DFT results

hydroxylated monoclinic HfO2(-111), with 2.3 terminal OH and 2.3 bridging OH per nm², band of the O-H stretch of OH bonded to Hf (one mode per cell) at the reacting site before the step O-H* + TiCl4 → O-TiCl3* + HCl, 1.3 nm² cell by rev-vdW-DF2 => mean length of the bonds involved in the stretch 0.972 Å